Mg2Ni5CuB (space group I4mm)
functional: r2SCAN meta-GGA
net moment: 0.00 μB per atom